Simulation summary

r2SCAN-L gives Pt3Cu16Au2Zn3 in P1, No. 1 (mid pair) a density of states N(E) averaged over approximately E_F ± 0.4 eV of 0.342 states/eV per atom.

DFT-HSE06 gives neutral N(i) in NbWGeSi3 in P4mm, No. 99 (periodic cell with 24 atoms) a density of states N(E) averaged over approximately E_F ± 0.4 eV of 0.257 states/eV per atom.

r2SCAN+D3(BJ)-ATM gives Pt(Sn) in NiAs-type SnCu (on 1 of 16 sublattice sites) a density of states N(E) averaged over approximately E_F ± 0.4 eV of 0.331 states/eV per atom.

DFT-r2SCAN predicts that Er substituting for Ta in Ta2Si in I4/mcm (1 in 16) has a density of states N(E) averaged over approximately E_F ± 0.4 eV of 0.553 states/eV per atom, a spin polarization ratio near the Fermi energy of -1.60 %, a total spin magnetic moment of the cell of 3.009 μB and a largest local spin magnetic moment μ_spin of 2.969 μB.

r2SCAN+D3(BJ) predicts that neutral Bi(Cu) (6-fold site) in Cu7BiO12 in Im-3, No. 204 (periodic cell with 40 atoms) has a density of states N(E) averaged over approximately E_F ± 0.4 eV of 0.327 states/eV per atom.

r2SCAN+rVV10 predicts that Pt(Rh) (site 1 of 3) in Ru4Rh3Co5 in P3m1, No. 156 (16.7% Pt-doped) has a density of states N(E) averaged over approximately E_F ± 0.4 eV of 1.002 states/eV per atom, a spin polarization ratio near the Fermi energy of -10.48 %, a total spin magnetic moment of the cell of 20.57 μB and a largest local spin magnetic moment μ_spin of 2.089 μB.

r2SCAN+D3(BJ)-ATM+SOC predicts that Ti3Ta2NbRu6 in P-3m1, No. 164 has a density of states N(E) averaged over approximately E_F ± 0.4 eV of 1.024 states/eV per atom.

DFT-HSE06 gives neutral Te(Pd) (site 1 of 2) in Pd3AuTe8 in C2/m, No. 12 (periodic cell with 36 atoms) a density of states N(E) averaged over approximately E_F ± 0.4 eV of 0.413 states/eV per atom.

SCAN+rVV10 gives CV2 in P-3m1, No. 164 a density of states N(E) averaged over approximately E_F ± 0.4 eV of 0.529 states/eV per atom.

DFT-PBEsol gives Hf3Zr3NbN8 in R-3m, No. 166 a density of states N(E) averaged over approximately E_F ± 0.4 eV of 0.308 states/eV per atom.

DFT-HSE06 predicts that HfNi3Zn2 in P-3m1, No. 164 has a density of states N(E) averaged over approximately E_F ± 0.4 eV of 0.428 states/eV per atom.

DFT-HSE06 gives Se(Te) (4-fold site) in ZrTiTe3 in P-1, No. 2 (on 1 of 18 sublattice sites) a density of states N(E) averaged over approximately E_F ± 0.4 eV of 0.326 states/eV per atom.